Computed values

compound, theory, result
"N hopping along Si²⁺-B(for O)-Si⁴⁺ at a Si(001)/SiO2 interface, model B (across 32: Si-O-Si 168°) at +5.0% strain", PET-MAD (a learned potential), energy after the jump minus energy before -0.325 eV; migration barrier 2.78 eV
"In-doped a-Ti0.50Si0.50/Si contact (wide sample 9, dopant on Si site 1 in plane 1, coordination: 1 Ti + 4 Si)", "a tunnelling model on r²SCAN (VASP, unrelaxed, spin orbit: False)", log10 of the specific contact resistance in Ω cm² -9.04
"Si migration along Si¹⁺–Si¹⁺–O at the Si(111)/SiO2 interface (model A, entry 16, Si–Si bond length 2.30 Å, Si–O–Si angle 135°)", "HSE06 (VASP, on relaxed structures)", formation energy with the atom's chemical potential taken in crystalline Si 3.35 eV; migration barrier 0.882 eV
oxygen on Pd(111) at +2% strain, the mean of r²SCAN and BEEF-vdW, Ead of O at 1/4 ML coverage -1.49 eV; oxygen adsorption energy for the coverage step from 1/4 to 1/2 ML -0.794 eV; differential O chemisorption energy (1/2 → 1 ML) 0.379 eV; work function shift at 1/4 ML coverage 0.56 eV; perpendicular O–substrate stretch at θ = 1/4 ML 429 cm^-1; energy to exchange the top two layers with adsorbed oxygen 0.00 eV per atom
"Σ17(410) cobalt grain boundary with boron and sulfur co-segregated to interstitial positions 1 and 2, respectively", PET-OMATPES (a learned potential), segregation energy per point defect -1.86 eV; EGB -0.901 J/m^2; volume expansion per unit boundary area 0.814 Å
O-covered Nb(110) under a strain of -2%, "r²SCAN (VASP, free layers: 2, k points: 12, layers: 4)", Ead of O at 1/4 ML coverage -4.85 eV; oxygen adsorption energy for the coverage step from 1/4 to 1/2 ML -4.66 eV; work function shift at 1/4 ML coverage -0.11 eV; perpendicular O–substrate stretch at θ = 1/4 ML 481 cm^-1
"Se-doped a-Ti0.50Si0.50/Si contact (wide sample 4, dopant on Si site 5 in plane 1, coordination: 3 Ti + 2 Si)", "PET-MAD (a learned potential, unrelaxed)", impurity segregation energy from the bulk -1.49 eV
"boron diffusion via Si⁰-Si³⁺-O in the rough Si(001)/SiO2 interface model (entry 19, d(Si-Si) = 2.35 Å, ∠Si-O-Si = 140°)", "HSE06 (VASP, on relaxed structures)", energy after the jump minus energy before 1.17 eV; migration barrier 2.26 eV